Simulation summary

* Au2CuAlTe4 in P1: PET-OMat-S (machine-learned potential) transverse elastic wave velocity in the polycrystal 1.263 km/s, Debye temperature derived from elastic moduli 138.1 K
* Ba2HfS4 in Pbam: r2SCAN transverse elastic wave velocity in the polycrystal 2.314 km/s, Debye temperature derived from elastic moduli 253.9 K
* Hg1 Te3 Zn2 in Cm, Cm order: Stillinger-Weber (force field) transverse elastic wave velocity in the polycrystal 1.700 km/s, Debye temperature derived from elastic moduli 182.8 K
* Nb1 Ni2 in Immm: PBEsol transverse elastic wave velocity in the polycrystal 2.719 km/s, Debye temperature derived from elastic moduli 391.4 K
* Mg2 Mn1 N4 P1 in Fmm2: r2SCAN transverse elastic wave velocity in the polycrystal 4.928 km/s, Debye temperature derived from elastic moduli 732.5 K
* Cs1 F3 Ni1 in Pm-3m: PBEsol (remark: not the ground state) transverse elastic wave velocity in the polycrystal 2.667 km/s, Debye temperature derived from elastic moduli 363.9 K
* Ca2NiPdO6 in R-3, R-3 order with 100% unlike pairs: PET-MAD-S 1.6 (machine-learned potential) transverse elastic wave velocity in the polycrystal 3.308 km/s, Debye temperature derived from elastic moduli 484.0 K
* K2 S1 Se3 Sr1 Zn2 in P-1: SevenNet-0 (machine-learned potential) transverse elastic wave velocity in the polycrystal 1.643 km/s, Debye temperature derived from elastic moduli 179.2 K